Computed values

clean Mo(110) surface, surface Mo atom (bonded to 10 Mo, and to O of the adsorbate; 0.1 Å above the adsorbate-free surface's top heavy atom) beside intact adsorbed SiMe3(OMe), adsorbate coverage of 0.89 per nm²
functional: r2SCAN+rVV10
shortest Mo–Mo bond length: 2.72 Å
Mo-Mo bond length (max): 3.19 Å
d(Mo–O_ads): 2.32 Å